{"formula": "Fe₇Co", "sg": "I4/mmm", "case": "neutral missing iron atom (site 1 of 3), 32-atom supercell", "xc": "PBEsol", "average DOS within approximately ±0.4 eV of the Fermi level [states/eV per atom]": 0.915, "spin polarization around the Fermi energy [%]": 16.64, "total spin moment per cell [Bohr magnetons]": 69.03, "highest spin magnetic moment among all atomic sites [Bohr magnetons]": 2.517}